Calculated properties

* clean monoclinic ZrO2(-111) surface, surface Zr atom (bonded to 5 O, and to O of the adsorbate; 1.1 Å below the adsorbate-free surface's top heavy atom) beside intact adsorbed EtCOOH, at a coverage of 0.75/nm²: HSE06 ΔSCF on r2SCAN+rVV10 geometries (remark: its lab check passed, but had no case like this; at best metastable, as a reacted form is lower; a bond of the surface opens; less sure for a transition metal in a compound) Zr 3d5/2 binding energy shift relative to the substrate peak -0.10 eV